Computed values

We ran DFT (r2SCAN) on cubic ScHfPdPt [No. 216] and found that its mean atoms-in-molecules (AIM) basin volume for Sc is 10.3 Å3, its mean atoms-in-molecules (AIM) basin volume for Hf is 13.8 Å3, its mean atoms-in-molecules (AIM) basin volume for Pd is 21.8 Å3 and its mean atoms-in-molecules (AIM) basin volume for Pt is 26.0 Å3.
We ran DFT (r2SCAN) on tetragonal Sr3Cu2Sc2O5S2 [No. 139] and found that its mean atoms-in-molecules (AIM) basin volume for Sr is 17.0 Å3, its mean atoms-in-molecules (AIM) basin volume for Cu is 13.2 Å3, its mean atoms-in-molecules (AIM) basin volume for Sc is 8.5 Å3, its mean atoms-in-molecules (AIM) basin volume for O is 14.6 Å3 and its mean atoms-in-molecules (AIM) basin volume for S is 23.8 Å3.
When hexagonal La3AlTiS7 [No. 173] is calculated with DFT (r2SCAN), the mean atoms-in-molecules (AIM) basin volume for La is 21.0 Å3, the mean atoms-in-molecules (AIM) basin volume for Al is 5.0 Å3, the mean atoms-in-molecules (AIM) basin volume for Ti is 10.6 Å3 and the mean atoms-in-molecules (AIM) basin volume for S is 28.6 Å3.
When monoclinic FeAl4 [No. 15] is calculated with DFT (r2SCAN), the mean atoms-in-molecules (AIM) basin volume for Fe is 40.5 Å3 and the mean atoms-in-molecules (AIM) basin volume for Al is 11.1 Å3.